DFT results

compound & case & theory & remark & shortest Pt–X distance (X = any atom) [angstrom] \\
\hline
Pt interstitial in hydrogenated amorphous silicon nitride (a-SiN:H, 20 at.% H) & net charge +2, mean of per-cell minimum-energy sites & r2SCAN & this method missed its lab check; the glass is a bond-switching model; charge or spin leaves the guest in some cells & 1.56 \\